According to r2SCAN+rVV10 with HSE06 band edges, the Mg vacancy (V_Mg) in Cd3MgTe4 (No. 38) (at the chemical potential limit most favorable to the defect) (remark: further charges may be stable) has a defect formation energy at the valence band maximum (q = +2) of 1.66 eV, a defect formation energy at the valence band maximum (q = 0) of 2.19 eV, a defect formation energy at the valence band maximum (q = -1) of 2.34 eV and a defect formation energy at the valence band maximum (q = -2) of 3.18 eV. According to r2SCAN meta-GGA, a randomly mixed alloy of LuHoGe2O7 (No. 92) has an average volume per atom of 12.7 Å³/atom.